[HISS] ScNb3C2P2 [P3m1], -0.5% uniaxial strain along [1-100]: calculated band gap = 0.00 eV
[DFT-HSE06] Cd2Zn5Se7 [#160]: calculated band gap = 1.86 eV
[DFT (LDA)] Cs2Cd2AsBi [#99]: calculated band gap = 0.00 eV
[DFT-PBEsol] PdNi2 [P-3m1]: calculated band gap = 0.00 eV
[MGGAC] C4O6 [#14]: calculated band gap = 4.35 eV
[DFT-HSE06] BaPdS2 [#63], biaxially strained by -3% in the (001) plane, cell otherwise fixed: calculated band gap = 1.52 eV
[TPSS] SnWMoS6 [#156]: calculated band gap = 0.00 eV
[MS-PBEl] Nb2Co2SiGe [P-4m2], +1.2% uniaxial strain along [001]: calculated band gap = 1.09 eV